HSE predicts that PbTe (P63/mmc, #194) (-2% uniaxial strain along [0001]) has a mean transverse normal strain of 0.798 %.
r²SCAN predicts that InGa5AsSb5 (P3m1, #156) (-1.2% uniaxial strain along [0001]) has a mean transverse normal strain of 0.242 %.
r²SCAN gives CaNiN (P4/mmm) (+0.8% uniaxial strain along [001]) a mean transverse normal strain of -0.134 %.
GGA-PBEsol gives UNi2B2C (I4/mmm, #139) (+2.25% uniaxial strain along [110]) a mean transverse normal strain of -0.582 %.
HSE gives ilmenite-type CdSnO3 (-1% uniaxial strain along [11-20]) a mean transverse normal strain of 0.375 %.
HSE gives AlGeTaO6 (P42nm, #102) (+2% uniaxial strain along [001]) a mean transverse normal strain of -0.602 %.
r²SCAN predicts that Hg3Be2S5 (R3m, #160) (-2% uniaxial strain along [0001]) has a mean transverse normal strain of 0.842 %.
r²SCAN gives MoN (P63/mmc) (+0.8% uniaxial strain along [1-100]) a mean transverse normal strain of -0.186 %.